Calculated properties

Calculations on BaAg2GeSe3S (Cm) with DFT (PBEsol) (remark: doubtful: the cell and its end members may not have kept one structure) yield an energy relative to the composition-weighted average of BaAg2GeS4 and BaAg2GeSe4 in their I-42m forms of 4.120 meV per atom.